Calculated properties

Formula  Case  Functional  Remark  Result
Si(111) with one Cl bonded to every outermost Si atom  etch step (*Si)2SiCl2 + Cl(g) → (*Si)SiCl3 + *Si• (Cl• breaking the Si-Si back bond; once the site has reacted with 1 Cl2), simulation cell with a 1.15 nm² cross-section parallel to the surface  r²SCAN+rVV10  not checked against measurements; an adsorbed atom starts beneath the surface; includes the strain of a crowded layer; without the halogen atom's spin-orbit coupling  adsorption energy before reaction (negative if bound) -0.40 eV
Si vacancy on the Si-terminated (101) surface of C11b WSi₂  most stable termination, unreconstructed  r²SCAN + transition-state theory with r²SCAN vibrations  this method missed its lab check on pure metals' adatoms; this ideal face wouldn't be stable in equilibrium  log10 of the defect's own diffusion coefficient in cm²/s at 300 °C (along [010]) -11.3
gaseous Cr(C12H13)2 (C12H13 has SMILES Cc1cc2c(C)ccc(C)[c-]2c1)  from the crystal with space group P21/c, 6 formula units per primitive cell  r²SCAN on an unrelaxed geometry taken from a crystal  -  energy of the S = 2 state relative to the S = 1 state 65 kJ/mol; energy of the S = 0 state relative to the S = 1 state 104 kJ/mol
interstitial oxygen near the SiO₂-on-Si₀.₇₅Ge₀.₂₅(001) interface, Si₀.₇₅Ge₀.₂₅ strained to Si  7.0 Å into the Si0.75Ge0.25 from interface 2, bonded to 2 Si at charge 0  TASK  one site in one model; shallow levels aren't counted  stable charge across the gap of Si0.75Ge0.25 0.00 e
Si–O bond cleavage in the silicon oxynitride cluster model SiF₃-OSi(NH₂)₃ by HF in aqueous solution  3 additional explicit H₂O, etchant at 1 mol L⁻¹, associative reaction path  ωB97M-V/SMD//B3LYP-D4  this method missed its lab check  gas-phase electronic part of the Gibbs energy barrier at 25 °C 64.3 kJ/mol; continuum solvation part of the Gibbs energy barrier at 25 °C -21.6 kJ/mol; zero-point part of the Gibbs energy barrier at 25 °C -10.4 kJ/mol; thermal enthalpy part of the Gibbs energy barrier at 25 °C -3.0 kJ/mol; entropic (-TΔS) part of the Gibbs energy barrier at 25 °C 5.8 kJ/mol
N dangling bond (backed by three Si) near the interface of Si3N4 on Si(111)  5.2 Å into the amorphous Si3N4 from interface 1, total charge 0, reaction: N-H + H′2 → N-H′ + HH′  HSE  one path at one site in one model; not checked against measurements  energy of the initial state relative to the neutral passivated site alone and H2 in the gas 0.66 eV; energy of the final state relative to the neutral passivated site alone and H2 in the gas 0.66 eV
amorphous multicomponent oxide with In, Ga and Zn cations in a mole ratio of 1:1:4  O atom (bonded to 1 Ga and 2 Zn; 3.26 Å from the defect) at interstitial H (charge -1; as a hydroxyl; nearest metals Ga at 2.5 Å, Zn at 2.6 Å, Zn at 2.6 Å, Zn at 2.9 Å and Ga at 2.9 Å)  HSE06 on r²SCAN geometries  such values missed their lab check; a learned potential made the glass; it may ionize in a larger cell; metals trap two of the electrons, and in HSE06 such forms are almost never as stable as charge +1  quadrupole coupling C_Q of ¹⁷O 5.14 MHz
InP  pair made of a substitutional nitrogen impurity at the phosphorus site and a substitutional sulfur impurity at the phosphorus site, charge +1, Cs symmetry, local vibrational mode: the 3rd highest of 3  RPBE at r²SCAN's lattice  -  harmonic wavenumber (64-site cell, one k-point) 408 cm-1